Simulation summary

formula	system	functional	remark	result
(110) surface of germanium with every outermost atom terminated by a single hydrogen atom	etch step (*Ge)(*GeH)2Ge• + CHF3(g) → (*Ge)(*GeH)2GeF + CHF2(g) (the dangling bond taking F from CHF3), 1.36 nm² slab model	transition-state theory on r2SCAN+rVV10	this method missed its lab check on barriers; semilocal DFT tends to lower or remove radicals' barriers	log10 of the rate of crossing the barrier in s⁻¹ (from the gas at 1 Torr, per free site, 25 °C) -17.2; log10 of the rate of crossing the barrier in s⁻¹ (from the gas at 1 Torr, per free site, 250 °C) -8.5; log10 of the rate of crossing the barrier in s⁻¹ (from the gas at 1 Torr, per free site, 600 °C) -3.6; log10 of the rate constant of crossing the barrier in s⁻¹ (from the adsorbed state, 25 °C) -9.3; log10 of the rate constant of crossing the barrier in s⁻¹ (from the adsorbed state, 250 °C) 0.3
amorphous Ga-Zn oxide (Ga:Zn = 1:5)	Zn atom (neighbours O at 1.93, 1.97 and 2.04 Å; nearest metal Zn at 2.75 Å; 2.04 Å from the defect) at an O vacancy holding one H (charge 0; as H on metal; the missing O was bonded to 4 Zn; nearest metals Zn at 2.0 Å, Zn at 2.0 Å, Zn at 2.1 Å, Zn at 2.3 Å and Zn at 3.5 Å)	HSE06 on r2SCAN geometries	not checked against measurements; a learned potential made the glass; it may ionize in a larger cell; the isotropic part lacks core polarization; this form is never the stable one in HSE06	isotropic ⁶⁷Zn hyperfine coupling 312 MHz; principal ⁶⁷Zn hyperfine value (smallest in size) 299 MHz; principal ⁶⁷Zn hyperfine value (middle in size) 303 MHz; principal ⁶⁷Zn hyperfine value (largest in size) 333 MHz